## amorphous In-Ga-O with In:Ga = 1:5, Ga atom (bonded to 4 O at 1.83 to 1.88 Å) (the lower in coupling of 2 such), defect-free, quenched sample 1
LAK on r2SCAN geometries results
remark: such values missed their lab check; a learned potential made the glass; the sign means little, as η is near 1
⁷¹Ga quadrupolar coupling constant C_Q: 6.9 MHz

## wurtzite GaN alloyed with B at 6.25% of the cation sites, stress-free, one quasi-random Ga45B3N48 cell
DFT (LDA) results
remark: not checked against measurements
static dielectric constant perpendicular to c at fixed strain: 9.81
ε_zz (static, z ∥ c) at constant strain: 10.82

## the transition state of the gas-phase oxygen transfer CoCp(CO) + N2O → CoOCp(CO) + N2, triplet path, step 1 of 2
ωB97X-D3(BJ) results
r(N–O) of the scissile bond: 1.29 Å
Mayer bond order of the N–O bond broken in the reaction: 1.21
Co–O distance (bond formed in the reaction): 2.18 Å
bond order (Mayer) of the Co–O bond formed on going from reactants to products: 0.39

## Ir [Fm-3m], coherent twin boundary on (111), under 3% compressive strain along the plane's normal, counting the work against that constant stress
PBEsol on r2SCAN geometries results
remark: not checked against measurements
fault energy per unit area: 179 mJ/m²

## the gas-phase reaction CH3CH(CH3)NC(CH3)NC(CH3)CH3 → CH3CHNC(CH3)NC(CH3)CH3 + CH3
ωB97M(2)//PBE0-D3(BJ) results
remark: not checked against measurements
ΔH_r(T = 298 K): 324.1 kJ mol⁻¹

## structurally rearranged fluorine-bearing amorphous Al₂O₃ that has adsorbed 7.2 HF molecules per square nanometer, removal of one surface atom as H2O(g), 1.11 nm² cell
r2SCAN+rVV10 results
remark: not checked against measurements; a rebuilt layer, which a real surface needn't reach; an upper bound; one patch of a glass that a learned potential made
lowest removal energy found among the sites, with any ligands supplied by the surface: 1.19 eV

## diamond-cubic Ge [Fd3̄m], chromium in an interstitial position, in its lowest form at each charge
DFT-HSE06 results
relaxation volume (charge state +1, electron reservoir at the VBM): 13.5 Å^3
relaxation volume at charge +1, Fermi level at the bottom of the conduction band: 21.6 Å^3
linear strain dependence of the formation energy under in-plane biaxial tension on (001), defect charge +1, Fermi level pinned at the valence band edge: -80 meV/%
strain sensitivity of the charged-state formation energy at the VBM, q = +1, uniaxial tensile stress along [110], signed per unit tensile strain: -39 meV/%

## gaseous Si(OSiH3), name: (siloxo)silicon
ωB97M-V without VV10//ωB97X-D3(BJ) results
remark: not checked against measurements
isotropic static electronic polarizability: 10.0 Å^3

## a-Si₂N₂O with mixed termination (1.7 NH₂ + 3.4 OH + 3.4 NH per nm²), reaction O-H* + Ru(tmm)(CO)3 → O-Ru(CO)3(tmm·H)* (Ru(tmm)(CO)3 = tricarbonyl(trimethylenemethane)ruthenium) at a full inhibitor layer of (dimethylamino)trimethylsilane (bound by SiMe3(NMe2) + H* → SiC3H9* + C2H7N; 2.5 per nm²), less one molecule per cell,, 1.18 nm² cell, gas at 10 Pa
transition-state theory on HSE06-D3(BJ)//r2SCAN+rVV10 results
remark: not checked against measurements; its edge-sharing tetrahedra may be unusually reactive; one patch of a glass that a learned potential made; the slab has a lower form; with estimated vibrations
log10 k_fwd (k_fwd in s⁻¹, adsorbed reactant) at 250 °C: -9.5

## amorphous In-Ga-Zn oxide (In:Ga:Zn = 1:3:6), O vacancy (charge +1; the missing O was bonded to 2 Ga and 1 Zn; nearest metals Ga at 1.7 Å, Ga at 1.8 Å, Zn at 2.6 Å, Zn at 3.2 Å and Ga at 3.3 Å)
HSE06 on r2SCAN geometries results
remark: not checked against measurements; a learned potential made the glass; this form is never the stable one in HSE06
rms width of the whole ESR spectrum from In, Ga and H hyperfine coupling: 44.7 mT
square root of the second central moment of the full EPR spectrum due to In, Ga and H hyperfine interactions without the nucleus contributing most: 29.1 mT
fractional spin participation ratio in a supercell of approximately 150 atoms: 0.050

## abstraction reaction Nb(CH₃O)₅ + H → Nb(CH₃O)₄(HCHO) + H₂ in the gas phase
r2SCAN-D4//ωB97X-D3(BJ) results
remark: the same calculation in ωB97M-V missed its lab check on activation energies
enthalpy of activation at 298 K (doublet pathway, from separated reactants): -10.6 kJ mol⁻¹

## e + MgH₂ → H + MgH+ + 2e (dissociative ionization, gas phase)
PBE0-D3(BJ)//ωB97X-D3(BJ) results
remark: not checked against measurements
thermochemical reaction threshold ΔE(0 K): 9.86 eV